Calculated properties

Compound  Case  Functional  Remark  Result
a-Ga-Zn-O (cation ratio Ga:Zn = 5:1)  O atom (bonded to 3 Ga and 1 Zn at 1.89 to 2.07 Å), defect-free, quenched sample 3  r2SCAN  such values missed their lab check; a learned potential made the glass; the sign means little, as η is near 1  quadrupole coupling C_Q of ¹⁷O -2.42 MHz; field-gradient asymmetry η 0.98
amorphous mixed oxide of indium, gallium and zinc in the atomic proportions 2:3:1  O atom (bonded to 2 Ga and 1 Zn; 1.89 Å from the defect) at interstitial H (charge +1; as a hydroxyl; nearest metals Ga at 2.4 Å, In at 2.5 Å, Ga at 2.5 Å, Ga at 2.8 Å and Ga at 3.0 Å)  HSE06 on r²SCAN geometries  such values missed their lab check; a learned potential made the glass; includes a lasting rearrangement of the glass  quadrupole coupling C_Q of ¹⁷O 4.24 MHz